According to PW91, delta-molybdenum mononitride (P63mc, No. 186) ([0001] axis strained uniaxially by +1%) has a DOS within ~0.4 eV of EF of 0.419 states/eV per atom.
According to r2SCAN meta-GGA, trigonal Ag3Bi2AsS6 (P-3m1, No. 164) (remark: doubtful: it includes the strain energy of another functional's geometry) has an E_form of -0.22 eV/atom.